Within DFT-HSE06, osmium replacing tin in rutile tin(IV) oxide (No. 136) (charge +3, spin 1/2, about D2h symmetry, nucleus: Sn with 6 O at 2.05 to 2.12 Å, 5.87 Å from the atom with the most spin, mean of 4 alike) (remark: the isotropic part lacks core polarization) is found to have an a_iso(¹¹⁹Sn) of -14.2 MHz and an axial component b of the tin-119 hyperfine tensor (A∥ = A_iso + 2b) of -1.13 MHz.